When neutral $\mathrm{V_{O}}$ (1-fold site) in ScInW$_{2}$O$_{8}$ in P$\bar{3}$m1, No. 164 (36-atom cell) is calculated with hybrid DFT (HSE06), the computed largest gap near E$_{F}$ is 2.975 eV and the computed ε(lowest unoccupied) − ε(highest occupied) is 2.975 eV. We ran r2SCAN-L on neutral $\mathrm{V_{Cd}}$ (site 2 of 2) in CdBiSb in P1, No. 1 (36-atom cell) and found that its density of states within about 0.4 eV of the Fermi energy is 0.378 states/eV per atom. We ran HSE06+D3(BJ) on a sheet of MgV2O2F8 in C2/m (3 layers) and found that its computed min. direct gap is 5.448 eV. We ran DFT (r2SCAN) on a (10$\bar{1}$1)-oriented surface of Sr$_{4}$In$_{2}$Ga in R$\bar{3}$m, No. 166 (9.5 Å film) and found that its density of states within about 0.2 eV of the Fermi energy is 1.250 states/eV per atom. When $\mathrm{S_{P}}$ in CoPSe in P2$_{1}$/c, No. 14 (1 in 8) is calculated with DFT (r2SCAN), the a is 5.804 Å, the cell parameter along the b axis is 5.578 Å, the unit-cell edge length c is 5.748 Å, the mean distance between the dopant and its 4 nearest neighbours is 2.273 Å and the change in cell volume per atom is 0.593 %. We ran DFT-PBEsol on RbAgS$_{3}$ in C2/c, No. 15 and found that its lowest optical phonon frequency at Γ (imaginary shown as negative) is 33.50 1/cm. When a (110)-oriented surface of SrMg$_{4}$ in I4/m, No. 87 (15.2 Å film) is calculated with hybrid DFT (HSE06), the computed band gap is 0.00 eV. We ran DFT (r2SCAN) on K substituting for Bi in Bi2Si3O9 in P63/m (1 in 4) and found that its energy of substitution is 2.11 eV. When a (11$\bar{2}$0)-oriented surface of TiCuAl$_{2}$ in R$\bar{3}$m, No. 166 (5.6 Å film) is calculated with r2SCAN+D3(BJ) (remark: doubtful: it includes the strain energy of another functional's geometry), the surface energy σ is 1.61 J m-2. When Na3LiNpO5 in Cm is calculated with MACE-MPA-0 (machine-learned potential), the bulk modulus B is 50 GPa. We ran r2SCAN+D3(BJ) on $\mathrm{Ag_{Pt}}$ in PtPdSn$_{4}$ in P4/mmm, No. 123 (1 in 4) (remark: doubtful: it includes the strain energy of another functional's geometry) and found that its energy of substitution is 1.82 eV. When neutral $\mathrm{V_{Ge}}$ (site 1 of 2) in Si$_{2}$GeSn in R3m, No. 160 (32-atom cell, from the pure elements) is calculated with DFT (LDA), the defect formation energy is 1.73 eV.